compound, case, method, remark, result
the aqueous cleavage of the Zr-N bond of Zr(OH)3-NH2 (a cluster model of the oxidised surface of a nitride of Zr) by F⁻, "3 further explicit waters, etchant at 1 mol/L, a path on which the metal first binds the new group", DLPNO-CCSD(T)/CBS//B3LYP-D4 plus ωB97M-V/SMD solvation, this method missed its lab check; includes the metal's uptake of water; the metal may hold too few waters, "free energy of the pre-reaction complex with respect to the isolated reactants at 25 °C -62.0 kJ mol⁻¹; ΔG_TS1 relative to the sum of the isolated reactants (Zr–F bond making, T = 25 °C) -22.2 kJ mol⁻¹; Gibbs free energy change from the separated reactants to the bond-intact intermediate bearing a new non-water ligand on the metal center at 25 °C -96.0 kJ mol⁻¹; ΔG(isolated reactants → transition state 2) for cleavage of the Zr–N bond at 25 °C -53.0 kJ mol⁻¹; ΔG(separated reactants → product complex) at 25 °C -82.6 kJ mol⁻¹"
"Ga–As hydrolysis (cluster: Ga(OH)2(H2O)-AsH2, model for: GaAs, reagent and solvent: water)", "1 further explicit water, in pure water, hydrolysis", ωB97M-V/C-PCM//B3LYP-D4, this method missed its lab check; includes the metal's uptake of water; the metal may hold too few waters, "free energy of the pre-reaction complex with respect to the isolated reactants at 25 °C -4.0 kJ mol⁻¹; Gibbs energy of the first transition state relative to the separated reactants (3 H transfers, 25 °C) 87.1 kJ/mol; Gibbs energy of the reaction intermediate referenced to the infinitely separated reactants (bond still intact, nothing newly coordinated to the metal except water, 25 °C) 50.7 kJ mol⁻¹; Gibbs energy of the second transition state relative to the separated reactants (Ga-O forms and Ga-As breaks, 25 °C) 67.8 kJ/mol; ΔG(separated reactants → product complex) at 25 °C 19.9 kJ mol⁻¹"
"SiH(GeH3)2-H + H2O2 reaction (aqueous Si-H oxidation, cluster model of SiGe)", "with 3 extra water molecules treated explicitly, 1 mol L⁻¹ etchant, oxidation via a multistep mechanism", r2SCAN-D4/SMD//B3LYP-D4, this method missed its lab check, "free energy of the pre-reaction complex with respect to the isolated reactants at 25 °C 27.4 kJ mol⁻¹; free energy ΔG of the reaction intermediate referenced to infinitely separated reactants (adduct, 25 °C) 88.8 kJ mol⁻¹; G(TS2) − G(separated reactants) at 25 °C (TS2: H–O formation, Si–H and O–O cleavage) 100.6 kJ mol⁻¹; ΔG(separated reactants → product complex) at 25 °C -390.6 kJ mol⁻¹"
Si–H cleavage reaction of Si(OH)F2-H with OH⁻ in water, "3 additional explicit H₂O, etchant at 1 mol L⁻¹, associative reaction path", LC-ωPBE-D3(BJ)/SMD//B3LYP-D4, this method missed its lab check, "free energy of the pre-reaction complex with respect to the isolated reactants at 25 °C -30.8 kJ mol⁻¹; Gibbs free energy of the first transition state (Si-O bond formation and 2 H transfers) relative to the separated reactants at 25 °C 22.4 kJ mol⁻¹; relative Gibbs energy of intermediate 1 (adduct, 25 °C, separated reactants = 0) -50.1 kJ mol⁻¹; ΔG(isolated reactants → transition state 2) for cleavage of the Si–H bond at 25 °C 25.2 kJ mol⁻¹; Gibbs energy of the 2nd intermediate with respect to the infinitely separated reactants at 25 °C (bond ruptured, new group attached to the centre) 10.3 kJ mol⁻¹; Gibbs energy ΔG of transition state 3 (involving 2 hydrogen transfers) at 25 °C referenced to the reactants at infinite separation 15.0 kJ mol⁻¹"
aqueous cleavage of the Si-N bond of Si(OH)2-NH in the ring Si(OH)2NH(SiH2NH)2 (a cluster model of silicon nitride) by HF with H3O⁺, "3 additional explicit water molecules, 1 M preassociated etchant, associative pathway", PBE0-D3(BJ)/SMD//B3LYP-D4, this method missed its lab check, "free energy of the pre-reaction complex with respect to the isolated reactants at 25 °C 2.0 kJ mol⁻¹; ΔG_TS1 relative to the sum of the isolated reactants (Si–F bond making, T = 25 °C) 25.2 kJ mol⁻¹; relative Gibbs energy of intermediate 1 (adduct, 25 °C, separated reactants = 0) -16.3 kJ mol⁻¹; relative free energy of the second transition structure (H transfer) at 25 °C, with the sum of the isolated reactants set to zero -16.1 kJ mol⁻¹; G(INT2, adduct) − G(separated reactants) at 25 °C -24.9 kJ mol⁻¹; ΔG(separated reactants → product complex) at 25 °C -81.7 kJ mol⁻¹"
Ge–H cleavage reaction of Ge(OH)3-H with HF2⁻ in water, "3 additional explicit H₂O, etchant at 1 mol L⁻¹, associative reaction path", r2SCAN-D4/SMD//B3LYP-D4, this method missed its lab check, "free energy of the pre-reaction complex with respect to the isolated reactants at 25 °C 4.8 kJ mol⁻¹; ΔG_TS1 relative to the sum of the isolated reactants (Ge–F bond making, T = 25 °C) 30.5 kJ mol⁻¹; free energy ΔG of the reaction intermediate referenced to infinitely separated reactants (adduct, 25 °C) 20.2 kJ mol⁻¹; ΔG_TS2 (Ge-H breaking + H transfer, T = 25 °C, relative to the free reactants) 87.7 kJ mol⁻¹; ΔG(separated reactants → product complex) at 25 °C -40.0 kJ mol⁻¹"
cleavage of the Si-N bond in Si(NHSiH3)2F-NHSiH3 (Si3N4 cluster model) by aqueous HF in the presence of HCl, "3 additional explicit water molecules, 1 M preassociated etchant, associative pathway", ωB97M-V/SMD//B3LYP-D4, this method missed its lab check, "free energy of the pre-reaction complex with respect to the isolated reactants at 25 °C 18.2 kJ mol⁻¹; ΔG_TS1 relative to the sum of the isolated reactants (Si–F bond making, T = 25 °C) 25.3 kJ mol⁻¹; relative Gibbs energy of intermediate 1 (adduct, 25 °C, separated reactants = 0) -19.6 kJ mol⁻¹; relative free energy of the second transition structure (H transfer) at 25 °C, with the sum of the isolated reactants set to zero -14.3 kJ mol⁻¹; G(INT2, adduct) − G(separated reactants) at 25 °C -31.0 kJ mol⁻¹; Gibbs energy ΔG of transition state 3 (silicon–oxygen bond formation) at 25 °C with respect to the reactants at infinite separation -19.0 kJ mol⁻¹"
Si–H oxidation in SiH(SiH3)2–H (Si model cluster) by HO2⁻(aq), "1 further explicit water, etchant at 1 mol/L, multistep oxidation", ωB97M-V/C-PCM//B3LYP-D4, "this method missed its lab check; with so few waters the separated reactants lie too high, so the etchant seems too reactive", "free energy of the pre-reaction complex with respect to the isolated reactants at 25 °C 16.1 kJ mol⁻¹; free energy ΔG of the reaction intermediate referenced to infinitely separated reactants (adduct, 25 °C) -6.2 kJ mol⁻¹; ΔG(separated reactants → product complex) at 25 °C -423.6 kJ mol⁻¹"
reaction of the F⁻ anion with Hf(OH)3–OHf(OH)3 (model compound for HfO2) that cleaves the Hf–O linkage in water, "3 additional explicit H₂O, etchant at 1 mol L⁻¹, path starting with binding of the new group at the metal center", LC-ωPBE-D3(BJ)/SMD//B3LYP-D4, "this method missed its lab check; includes the metal's uptake of water; the metal may hold too few waters; forms with a further bridge, which can be much lower, were left out", "free energy of the pre-reaction complex with respect to the isolated reactants at 25 °C -33.7 kJ mol⁻¹; ΔG_TS1 relative to the sum of the isolated reactants (Hf–F bond making, T = 25 °C) -10.4 kJ mol⁻¹; Gibbs free energy change from the separated reactants to the bond-intact intermediate bearing a new non-water ligand on the metal center at 25 °C -92.9 kJ mol⁻¹; ΔG(isolated reactants → transition state 2) for cleavage of the Hf–O bond at 25 °C -40.6 kJ mol⁻¹; ΔG(separated reactants → product complex) at 25 °C -41.1 kJ mol⁻¹"
H3PO4 attack on a B(OH)2-NHSiH3 cluster representing SiBN with B–N bond rupture in aqueous medium, "3 additional explicit H₂O, etchant at 1 mol L⁻¹, associative reaction path", r2SCAN-D4/SMD//B3LYP-D4, this method missed its lab check, "free energy of the pre-reaction complex with respect to the isolated reactants at 25 °C 15.5 kJ mol⁻¹; ΔG_TS1 relative to the sum of the isolated reactants (B–O bond making, T = 25 °C) 47.0 kJ mol⁻¹; free energy ΔG of the reaction intermediate referenced to infinitely separated reactants (adduct, 25 °C) 3.8 kJ mol⁻¹; ΔG(isolated reactants → transition state 2) for cleavage of the B–N bond at 25 °C 23.8 kJ mol⁻¹; ΔG(separated reactants → product complex) at 25 °C -11.0 kJ mol⁻¹"
Si-N bond scission by aqueous HCl in Si(OH)3-NHSiH3 (a model cluster for Si3N4), "3 additional explicit water molecules, 1 M preassociated etchant, associative pathway", r2SCAN-D4/SMD//B3LYP-D4, this method missed its lab check, "free energy of the pre-reaction complex with respect to the isolated reactants at 25 °C -3.3 kJ mol⁻¹; ΔG_TS1 relative to the sum of the isolated reactants (Si–Cl bond making, T = 25 °C) 38.1 kJ mol⁻¹; free energy ΔG of the reaction intermediate referenced to infinitely separated reactants (adduct, 25 °C) 30.4 kJ mol⁻¹; ΔG(isolated reactants → transition state 2) for cleavage of the Si–N bond at 25 °C 49.0 kJ mol⁻¹; ΔG(separated reactants → product complex) at 25 °C 8.3 kJ mol⁻¹"
Nb–N bond scission in NbO(OH)2-NHNbO(OH)2 (oxidized Nb nitride surface cluster) by aqueous H2O2 with retention of the O–O bond, "3 additional explicit H₂O, etchant at 1 mol L⁻¹, path starting with binding of the new group at the metal center", r2SCAN-D4/SMD//B3LYP-D4, "this method missed its lab check; includes the metal's uptake of water; the metal may hold too few waters; forms with a further bridge, which can be much lower, were left out", "free energy of the pre-reaction complex with respect to the isolated reactants at 25 °C -58.8 kJ mol⁻¹; ΔG_TS1 relative to the sum of the isolated reactants (Nb–O bond making, T = 25 °C) -52.8 kJ mol⁻¹; Gibbs energy change at 25 °C from the separated reactants to the first intermediate (bond uncleaved, metal bearing a new group other than water) -64.3 kJ mol⁻¹; Gibbs free energy of the second intermediate (bond intact, new non-water ligand on the metal) relative to the separated reactants at 25 °C -51.2 kJ mol⁻¹; ΔG(separated reactants → product complex) at 25 °C -156.4 kJ mol⁻¹"
reaction of the OH⁻ anion with Si(OH)3–NHSi(CH3)3 (model compound for SiCN) that cleaves the Si–N linkage in water, "3 additional explicit H₂O, etchant at 1 mol L⁻¹, associative reaction path", ωB97M-V/C-PCM//B3LYP-D4, this method missed its lab check, "free energy of the pre-reaction complex with respect to the isolated reactants at 25 °C -0.8 kJ mol⁻¹; ΔG_TS1 relative to the sum of the isolated reactants (Si–O bond making, T = 25 °C) 43.7 kJ mol⁻¹; relative Gibbs energy of intermediate 1 (adduct, 25 °C, separated reactants = 0) 27.2 kJ mol⁻¹; relative free energy of the second transition structure (H transfer) at 25 °C, with the sum of the isolated reactants set to zero 54.9 kJ mol⁻¹; G(INT2, adduct) − G(separated reactants) at 25 °C 37.9 kJ mol⁻¹; TS3 free energy vs. free reactants (H transfer with Si-N bond rupture, 25 °C) 37.6 kJ mol⁻¹"
aqueous cleavage of the Si-O bond of Si(CH3)2(CH2OC(O)(C(CH3)(=CH2)))-OCH3 by OH⁻, "3 additional explicit H₂O, etchant at 1 mol L⁻¹, associative reaction path", ωB97M-V/SMD//B3LYP-D4, this method missed its lab check, "free energy of the pre-reaction complex with respect to the isolated reactants at 25 °C 26.0 kJ mol⁻¹; ΔG_TS1 relative to the sum of the isolated reactants (Si–O bond making, T = 25 °C) 51.5 kJ mol⁻¹; free energy ΔG of the reaction intermediate referenced to infinitely separated reactants (adduct, 25 °C) 38.7 kJ mol⁻¹; ΔG(isolated reactants → transition state 2) for cleavage of the Si–O bond at 25 °C 45.6 kJ mol⁻¹; ΔG(separated reactants → product complex) at 25 °C -0.8 kJ mol⁻¹"
the aqueous cleavage of the Ge-O bond of Ge(OH)F2-OGe(OH)3 (a cluster model of GeO2) by F⁻, "3 further explicit waters, etchant at 1 mol/L, associative path", r2SCAN-D4/SMD//B3LYP-D4, this method missed its lab check, "free energy of the pre-reaction complex with respect to the isolated reactants at 25 °C -10.6 kJ mol⁻¹; relative Gibbs energy of intermediate 1 (adduct, 25 °C, separated reactants = 0) -48.9 kJ mol⁻¹; ΔG(separated reactants → transition state 2) for forming the Ge–O bond at 25 °C -37.4 kJ mol⁻¹; G(INT2, adduct) − G(separated reactants) at 25 °C -52.4 kJ mol⁻¹; Gibbs energy ΔG of transition state 3 (involving 3 hydrogen transfers) at 25 °C referenced to the reactants at infinite separation -36.7 kJ mol⁻¹; Gibbs energy of the third reaction intermediate (adduct) minus the summed Gibbs energies of the individual reactants at 25 °C -42.8 kJ mol⁻¹"
Si-N bond scission by aqueous NH3 in Si(NH2)3-N(SiH3)2 (a model cluster for Si3N4), "3 additional explicit H₂O, etchant at 1 mol L⁻¹, associative reaction path", ωB97M-V/SMD//B3LYP-D4, this method missed its lab check, "free energy of the pre-reaction complex with respect to the isolated reactants at 25 °C 22.0 kJ mol⁻¹; Gibbs free energy of the first transition state (Si-O bond formation and H transfer) relative to the separated reactants at 25 °C 93.1 kJ mol⁻¹; relative Gibbs energy of intermediate 1 (adduct, 25 °C, separated reactants = 0) 5.0 kJ mol⁻¹; G(INT2, adduct) − G(separated reactants) at 25 °C 67.9 kJ mol⁻¹; TS3 free energy vs. free reactants (H transfer with Si-N bond rupture, 25 °C) 117.5 kJ mol⁻¹; ΔG(separated reactants → product complex) at 25 °C 27.7 kJ mol⁻¹"
the aqueous cleavage of the Al-O bond of Al(OH)2(H2O)-OSi(OH)3 (a cluster model of a silicate of Al) by HF with H3O⁺, "3 further explicit waters, etchant at 1 mol/L, its parts already together, a path on which the metal first binds the new group", PBE0-D3(BJ)/SMD//B3LYP-D4, "this method missed its lab check; includes the metal's uptake of water; the metal may hold too few waters; forms with a further bridge, which can be much lower, were left out", "free energy of the pre-reaction complex with respect to the isolated reactants at 25 °C -46.5 kJ mol⁻¹; Gibbs free energy of the first transition state (Al-F bond formation and H transfer) relative to the separated reactants at 25 °C -9.3 kJ mol⁻¹; Gibbs energy change at 25 °C from the separated reactants to the first intermediate (bond uncleaved, metal bearing a new group other than water) -86.9 kJ mol⁻¹; free energy of the second transition state (2 hydrogen transfers) with respect to the isolated reactants at 25 °C -51.4 kJ mol⁻¹; Gibbs free energy of the second intermediate (bond intact, new non-water ligand on the metal) relative to the separated reactants at 25 °C -56.5 kJ mol⁻¹; Gibbs free energy change from the isolated reactants to transition state 3 (aluminum–oxygen bond scission) at 25 °C -23.4 kJ mol⁻¹"
"cleavage of the Si–O bond of Si(CH3)3–OSiH3, a molecular model of a low-κ organosilicate dielectric, by HF together with H3PO4 in water", "3 extra explicit H2O, [preassociated etchant] = 1 M, direct route, no adduct", ωB97M-V/C-PCM//B3LYP-D4, this method missed its lab check, "free energy of the pre-reaction complex with respect to the isolated reactants at 25 °C 30.0 kJ mol⁻¹; ΔG(TS) vs. isolated reactants at 25 °C (Si–F formation, Si–O scission, 4 H transfers) 118.0 kJ mol⁻¹; ΔG(separated reactants → product complex) at 25 °C 32.7 kJ mol⁻¹"
splitting of the silicon–hydrogen bond of Si(GeH3)2(SiH3)–H (a cluster mimicking SiGe) by solvent water, "+3 explicit H2O, pure H2O, associative", PBE0-D3(BJ)/SMD//B3LYP-D4, this method missed its lab check, "free energy of the pre-reaction complex with respect to the isolated reactants at 25 °C 19.0 kJ mol⁻¹; free energy ΔG of the reaction intermediate referenced to infinitely separated reactants (adduct, 25 °C) 111.4 kJ mol⁻¹; TS2 free energy referenced to the infinitely separated reactants (Si–H bond rupture and 2-fold H transfer, 25 °C) 128.5 kJ mol⁻¹; ΔG(separated reactants → product complex) at 25 °C -17.6 kJ mol⁻¹"
aqueous cleavage of the Si-O bond of Si(OH)3-OH by HO2⁻ (keeping its O-O bond), "3 additional explicit H₂O, etchant at 1 mol L⁻¹, associative reaction path", PBE0-D3(BJ)/SMD//B3LYP-D4, this method missed its lab check, "free energy of the pre-reaction complex with respect to the isolated reactants at 25 °C -14.5 kJ mol⁻¹; ΔG_TS1 relative to the sum of the isolated reactants (Si–O bond making, T = 25 °C) 30.5 kJ mol⁻¹; free energy ΔG of the reaction intermediate referenced to infinitely separated reactants (adduct, 25 °C) 13.6 kJ mol⁻¹; Gibbs energy of the Si–O cleavage/H-transfer transition state TS2 at 25 °C relative to the reactants at infinite separation 48.3 kJ mol⁻¹; ΔG(separated reactants → product complex) at 25 °C -1.0 kJ mol⁻¹"
"aqueous cleavage of the Si-C bond of Si(OH)3-CH2NH2 (a cluster model of a low-k film, as made or after a plasma) by HF2⁻", "3 additional explicit H₂O, etchant at 1 mol L⁻¹, associative reaction path", PBE0-D3(BJ)/SMD//B3LYP-D4, this method missed its lab check, "free energy of the pre-reaction complex with respect to the isolated reactants at 25 °C -25.6 kJ mol⁻¹; ΔG_TS1 relative to the sum of the isolated reactants (Si–F bond making, T = 25 °C) 10.4 kJ mol⁻¹; free energy ΔG of the reaction intermediate referenced to infinitely separated reactants (adduct, 25 °C) -2.8 kJ mol⁻¹; Gibbs free energy of TS2 (Si–C bond cleavage with H transfer) relative to the separated reactants at 25 °C 88.7 kJ mol⁻¹; ΔG(separated reactants → product complex) at 25 °C -120.5 kJ mol⁻¹"
"cleavage of the Si–O bond in Si(CH3)3-OSiH3, a molecular model of low-k organosilicate glass, by the H2PO4⁻ ion in water", "reactants plus 3 explicit H2O, etchant conc. 1 M, direct non-adduct route", LC-ωPBE-D3(BJ)/SMD//B3LYP-D4, this method missed its lab check, "free energy of the pre-reaction complex with respect to the isolated reactants at 25 °C 17.4 kJ mol⁻¹; Gibbs energy of the transition state relative to the separated reactants (Si-O forms and Si-O breaks, 25 °C) 119.5 kJ/mol; ΔG(separated reactants → product complex) at 25 °C 10.1 kJ mol⁻¹"
aqueous cleavage of the Ge-Ge bond of Ge(GeH3)(OH)2-GeH3 (a cluster model of germanium) by acid hydrolysis with H3O⁺, "reactants plus 3 explicit H2O, etchant conc. 1 M, direct non-adduct route", ωB97M-V/C-PCM//B3LYP-D4, "this method missed its lab check; probably too high, as the hydronium must stay beside the bond", "free energy of the pre-reaction complex with respect to the isolated reactants at 25 °C 18.8 kJ mol⁻¹; Gibbs energy of the transition state relative to the separated reactants (Ge-O forms, Ge-Ge breaks and H transfer, 25 °C) 186.9 kJ/mol; ΔG(separated reactants → product complex) at 25 °C 32.3 kJ mol⁻¹"
"reaction in which H3PO4 cleaves the Ge–N bond of Ge(OH)3-NHGe(OH)3, a model fragment of an oxidised germanium nitride surface, in an aqueous medium", "3 additional explicit H₂O, etchant at 1 mol L⁻¹, associative reaction path", r2SCAN-D4/SMD//B3LYP-D4, this method missed its lab check, "free energy of the pre-reaction complex with respect to the isolated reactants at 25 °C -5.7 kJ mol⁻¹; ΔG_TS1 relative to the sum of the isolated reactants (Ge–O bond making, T = 25 °C) 0.8 kJ mol⁻¹; free energy ΔG of the reaction intermediate referenced to infinitely separated reactants (adduct, 25 °C) -28.0 kJ mol⁻¹; ΔG(isolated reactants → transition state 2) for cleavage of the Ge–N bond at 25 °C -8.0 kJ mol⁻¹; ΔG(separated reactants → product complex) at 25 °C -45.3 kJ mol⁻¹"
"Si-N cleavage in SiH(NH2)2-NHSiH3 (cluster model of H-rich nitride or polysilazane, water as reactant and solvent, assisted by H3PO4)", "3 additional explicit H₂O, etchant at 1 mol L⁻¹, associative reaction path", ωB97M-V/SMD//B3LYP-D4, this method missed its lab check, "free energy of the pre-reaction complex with respect to the isolated reactants at 25 °C -2.3 kJ mol⁻¹; ΔG_TS1 relative to the sum of the isolated reactants (Si–O bond making, T = 25 °C) 4.4 kJ mol⁻¹; relative Gibbs energy of intermediate 1 (adduct, 25 °C, separated reactants = 0) -29.9 kJ mol⁻¹; free energy of the second transition state (2 hydrogen transfers) with respect to the isolated reactants at 25 °C -2.7 kJ mol⁻¹; G(INT2, adduct) − G(separated reactants) at 25 °C -67.5 kJ mol⁻¹; Gibbs energy ΔG of transition state 3 (silicon–oxygen bond formation) at 25 °C with respect to the reactants at infinite separation -28.0 kJ mol⁻¹"
aqueous cleavage of the Ge-Ge bond of Ge(GeH3)(OH)2-GeH3 (a cluster model of germanium) by HF with acetic acid, "3 additional explicit water molecules, 1 M preassociated etchant, associative pathway", r2SCAN-D4/SMD//B3LYP-D4, this method missed its lab check, "free energy of the pre-reaction complex with respect to the isolated reactants at 25 °C 6.2 kJ mol⁻¹; Gibbs free energy of the first transition state (Ge-F bond formation and 2 H transfers) relative to the separated reactants at 25 °C 43.9 kJ mol⁻¹; relative Gibbs energy of intermediate 1 (adduct, 25 °C, separated reactants = 0) 7.6 kJ mol⁻¹; G(TS2) − G(separated reactants) for Ge–Ge cleavage with H transfer at 25 °C 123.2 kJ mol⁻¹; Gibbs energy of the 2nd intermediate with respect to the infinitely separated reactants at 25 °C (bond ruptured, new group attached to the centre) 112.0 kJ mol⁻¹; Gibbs energy ΔG of transition state 3 (involving 2 hydrogen transfers) at 25 °C referenced to the reactants at infinite separation 112.6 kJ mol⁻¹"
the aqueous oxidation of the Ge-H bond of Ge(GeH3)F2-H (a cluster model of germanium) by peracetic acid, "3 further explicit waters, etchant at 1 mol/L, one-step oxidation", PBE0-D3(BJ)/SMD//B3LYP-D4, this method missed its lab check, "free energy of the pre-reaction complex with respect to the isolated reactants at 25 °C 26.5 kJ mol⁻¹; Gibbs energy of the transition state relative to the separated reactants (2 Ge-O bonds form, H-O forms, Ge-H breaks, O-O breaks and 2 H transfers, 25 °C) 107.6 kJ/mol; ΔG(separated reactants → product complex) at 25 °C -366.8 kJ mol⁻¹"
the aqueous cleavage of the Si-Si bond of Si(OH)3-SiH3 (a cluster model of silicon) by F⁻, "1 further explicit water, etchant at 1 mol/L, associative path", r2SCAN-D4/SMD//B3LYP-D4, "this method missed its lab check; with so few waters the separated reactants lie too high, so the etchant seems too reactive", "free energy of the pre-reaction complex with respect to the isolated reactants at 25 °C -24.0 kJ mol⁻¹; ΔG_TS1 relative to the sum of the isolated reactants (Si–F bond making, T = 25 °C) -0.7 kJ mol⁻¹; free energy ΔG of the reaction intermediate referenced to infinitely separated reactants (adduct, 25 °C) -15.4 kJ mol⁻¹; G(TS2) − G(separated reactants) for Si–Si cleavage with H transfer at 25 °C -3.3 kJ mol⁻¹; ΔG(separated reactants → product complex) at 25 °C -113.1 kJ mol⁻¹"
HF pathway for Si–O cleavage of the SiO_xN_y model cluster SiF3-OSi(NH2)3 in water, "3 additional explicit H₂O, etchant at 1 mol L⁻¹, associative reaction path", ωB97M-V/C-PCM//B3LYP-D4, this method missed its lab check, "free energy of the pre-reaction complex with respect to the isolated reactants at 25 °C 15.7 kJ mol⁻¹; relative Gibbs energy of intermediate 1 (adduct, 25 °C, separated reactants = 0) -5.0 kJ mol⁻¹; free energy of the second transition state (2 hydrogen transfers) with respect to the isolated reactants at 25 °C 9.0 kJ mol⁻¹; G(INT2, adduct) − G(separated reactants) at 25 °C -17.1 kJ mol⁻¹; free energy of the third transition state (Si–F bond forming, hydrogen transfer) with respect to the isolated reactants at 25 °C 16.7 kJ mol⁻¹; Gibbs energy of the third reaction intermediate (adduct) minus the summed Gibbs energies of the individual reactants at 25 °C -13.1 kJ mol⁻¹"
Si-H bond cleavage in Si(OSiH3)(SiH3)2-H (cluster model of Si native oxide) by aqueous HF2⁻, "3 additional explicit H₂O, etchant at 1 mol L⁻¹, associative reaction path", ωB97M-V/SMD//B3LYP-D4, this method missed its lab check, "free energy of the pre-reaction complex with respect to the isolated reactants at 25 °C 33.9 kJ mol⁻¹; free energy ΔG of the reaction intermediate referenced to infinitely separated reactants (adduct, 25 °C) 28.9 kJ mol⁻¹; Gibbs energy of the second transition state relative to the separated reactants (Si-F forms, Si-H breaks and H transfer, 25 °C) 63.6 kJ/mol; ΔG(separated reactants → product complex) at 25 °C -77.6 kJ mol⁻¹"
breaking of the Si-N bond by F⁻(aq) in silicon nitride modeled as the cluster Si(NH2)3-NHSi(NH2)3, "3 additional explicit H₂O, etchant at 1 mol L⁻¹, associative reaction path", ωB97M-V/C-PCM//B3LYP-D4, this method missed its lab check, "free energy of the pre-reaction complex with respect to the isolated reactants at 25 °C 37.3 kJ mol⁻¹; ΔG_TS1 relative to the sum of the isolated reactants (Si–F bond making, T = 25 °C) 76.3 kJ mol⁻¹; relative Gibbs energy of intermediate 1 (adduct, 25 °C, separated reactants = 0) 53.7 kJ mol⁻¹; relative free energy of the second transition structure (H transfer) at 25 °C, with the sum of the isolated reactants set to zero 84.3 kJ mol⁻¹; G(INT2, adduct) − G(separated reactants) at 25 °C 73.4 kJ mol⁻¹; Gibbs free energy change from the isolated reactants to transition state 3 (silicon–nitrogen bond scission) at 25 °C 82.5 kJ mol⁻¹"
aqueous oxidation of the Si-Si bond of SiH(OSiH3)2-SiH3 (a cluster model of silicon's native oxide) by HO2⁻, "with 3 extra water molecules treated explicitly, 1 mol L⁻¹ etchant, oxidation via a multistep mechanism", ωB97M-V/SMD//B3LYP-D4, this method missed its lab check, "free energy of the pre-reaction complex with respect to the isolated reactants at 25 °C 28.6 kJ mol⁻¹; free energy ΔG of the reaction intermediate referenced to infinitely separated reactants (adduct, 25 °C) -10.8 kJ mol⁻¹; Gibbs free energy of TS2 (Si–O bond formation, Si–Si and O–O bond cleavage) relative to the separated reactants at 25 °C 23.8 kJ mol⁻¹; ΔG(separated reactants → product complex) at 25 °C -557.9 kJ mol⁻¹"